[HSE06-D3(BJ)//r2SCAN+rVV10] m-HfO2(-111) fluorinated to 18.3 F per nm², reaction Hf* + F* + CH3COOH(g) → Hf(CH3COO)* + HF(g) at a top Hf atom (originally bonded to 6 F; already out on the surface, 6.3 Å from its lattice site), rebuilt surface geometry, in-plane cell area 1.31 nm² (remark: not checked against measurements; the surface has many rebuilt forms, and lower ones may exist; the surface is metastable, as it has a lower form): reaction energy of the ligand's uptake = -0.58 eV